Crystal; Symmetry; Functional; Refractive index at 589 nm (at 39° from b); Refractive index at 589 nm (at 17° from c); Refractive index at 589 nm (at 36° from a)
Li₂CaUCl₈; P1̄; r²SCAN+U shifted to the HSE06 gap; 1.66; 1.71; 1.72